crystal	case	functional	mean density of states in a window of roughly ±0.2 eV centred on E_F [states/eV per atom]
YZn3	(001)-oriented slab, thickness ≈ 10 Å, Hg substituted for the outermost Zn	optB88-vdW	0.579